First-principles data

DFT-PBEsol predicts that the (10-10) surface of IrSrZn₂ [P6₃/mmc, #194] (7.4 Å film) has a calculated energy band gap of 0.00 eV.
DFT-PBEsol predicts that Fe₃Mn₂Pd [C2/m, #12] (remark: doubtful) has an average volume per atom of 11.4 Å³/atom.
DFT-PBEsol predicts that a Lu substitutional on Sc in Sc₂Si₃ [Fdd2, #43] (1 in 12) has a substitution energy E_sub of 0.15 eV.
r2SCAN+SOC predicts that a P substitutional on Si (site 2 of 2) in C₅Nb₂Si₂Zr [P3m1, #156] (1 in 8) has a DOS within ~0.4 eV of EF of 0.290 states/eV per atom.
DFT-PBEsol predicts that a neutral missing Ti atom (next to 2 C and 4 N) in C₂N₂NbTi₃ [Cmmm, #65] (32-atom cell, from the pure elements) has a defect formation energy of 4.51 eV.
DFT-PBEsol predicts that a neutral W vacancy in Zr3WC4 [R-3m] (32-atom cell) has a DOS within ~0.4 eV of EF of 0.277 states/eV per atom.
GAM gives a (100) film of BaRh2GeP (about 8 Å thick, with Ru for the outermost Rh) a DOS within ~0.2 eV of EF of 0.578 states/eV per atom.
HSE12s predicts that a Mg substitutional on Zn in TaTi₂Zn₆ [P6/mmm, #191] (1 in 18) has a DOS within ~0.4 eV of EF of 0.459 states/eV per atom.
DFT-PBEsol gives a neutral Ni vacancy (site 1 of 2) in Ni3Ag3Sn2 [Pmm2] (32-atom cell) a DOS within ~0.4 eV of EF of 0.594 states/eV per atom.
DFT-PBEsol gives a Ga substitutional on As in AsNi₂ [Fm-3m, #225] (6.25% Ga) a DOS within ~0.4 eV of EF of 0.794 states/eV per atom.
DFT-r2SCAN predicts that HfS₃SeSn [Imm2, #44] has a hole conductivity effective mass (directional harmonic mean) of 0.337 m_0.
vdW-DF2 gives the (010) surface of Ag₅Sn [Cmmm, #65] (12.1 Å film) a surface energy of 0.71 J m-2.
OFR2 gives the neutral Ba self-interstitial in BaLa₄ [I4/mmm, #139] (25-atom cell, La-rich) (remark: doubtful: it includes the strain energy of another functional's geometry) a defect formation energy of 0.92 eV.
DFT-r2SCAN gives the (11-20) surface of potassium chromite [P6₃/mmc, #194] (7.6 Å film) (remark: not the ground state) a net magnetic moment μ of 0.75 μB per atom.
DFT-PBEsol gives a Mg substitutional on Al (next to 9 Al and 3 Mn) in γ2-Al₈Mn₅ [R3m, #160] (1 in 16) a DOS within ~0.4 eV of EF of 0.710 states/eV per atom, a spin polarization near the Fermi level of -10.95 %, a net spin magnetic moment per cell of 2.245 Bohr magnetons and a largest atomic spin magnetic moment of 0.858 Bohr magnetons.
DFT-HSE06 predicts that Zn substituting for Al (site 1 of 5) in WMoAl10 [P312] (1 in 30) (remark: doubtful: it includes the strain energy of another functional's geometry) has a substitution energy E_sub of 0.58 eV.
DFT-PBEsol gives the (100) surface of OsSi₃Th [I4mm, #107] (6.3 Å film) a DOS within ~0.2 eV of EF of 0.403 states/eV per atom.
DFT-PBEsol gives Re substituting for V in B-V2O5 [C2/c] (1 in 8) (remark: doubtful) a substitution energy E_sub of 2.35 eV.
PET-OMAD-S (machine-learned potential) predicts that a P substitutional on C in CCoLa₂Mg [P4/mmm, #123] (1 in 6) has a substitution energy E_sub of -1.73 eV.
MS-PBEl gives Au₃Ba₄ [C2/m, #12] a DOS within ~0.4 eV of EF of 0.704 states/eV per atom.
MEAM (force field) gives the (010) surface of Pt₂Ti [Immm, #71] (11.3 Å film) a surface energy of 2.99 J m-2.
DFT (LDA) predicts that an ultrathin sheet of BrHHfS [R3m, #160] (1 layer) has a hole conductivity effective mass (directional harmonic mean) of 0.575 m_0.
DFT-PBEsol gives a neutral Pt-on-Rh antisite in Rh4Pt [I4/m] (30-atom cell) a DOS within ~0.4 eV of EF of 1.460 states/eV per atom.
DFT-PBEsol gives the (010) surface of AsBi₃S₃ [P2₁/m, #11] (4.1 Å film) an ionization potential of 5.12 eV.
DFT-HSE06 gives a Br substitutional on F in BaCF₂O₃Zn [P6₃/m, #176] (1 in 12) a calculated maximum bandgap in the neighbourhood of the Fermi energy of 6.521 eV and a calculated occupied-unoccupied gap of 6.521 eV.
DFT-r2SCAN gives the neutral H interstitial in Mo₅NbP₇Ta [P3m1, #156] (42-atom cell) a DOS within ~0.4 eV of EF of 0.406 states/eV per atom.
PBEsol+SOC predicts that a neutral missing O atom (site 1 of 4) in Cu₂H₂NaO₁₀Se₂ [C2/m, #12] (34-atom cell) (remark: doubtful: the moment doesn't fit the electron count, so bands are partly filled on this k-mesh) has a net spin magnetic moment per cell of 1.034 Bohr magnetons, a largest atomic spin magnetic moment of 0.259 Bohr magnetons and a maximum on-site orbital magnetic moment (absolute value) of 0.012 Bohr magnetons.
DFT-HSE06 predicts that Ge₃Sr₅ [I4/mcm, #140] (remark: doubtful: the average over energy may be far from the value at the Fermi level itself, and can even change the other way) has a DOS within ~0.4 eV of EF of 0.367 states/eV per atom.
DFT-r2SCAN gives the (100) surface of In₅Sr [Cmmm, #65] (7.0 Å film) an electron work function of 3.54 eV.
rVV10 gives a Nb substitutional on Pt (site 1 of 2) in Pt₃S₈V [P-3m1, #164] (1 in 9) (remark: doubtful: the run may have ended in a false, metastable or unconverged electronic or spin state) a spin polarization near the Fermi level of 61.72 % and a net spin magnetic moment per cell of 4.125 Bohr magnetons.
DFT-HSE06 predicts that the (001) surface of FeAlGe [P4/nmm] (10.9 Å film) has an electron work function of 3.94 eV.
DFT-PBEsol gives the (100) surface of Ge₂Nb₂Ni [C2/m, #12] (8.6 Å film) an electron work function of 4.27 eV.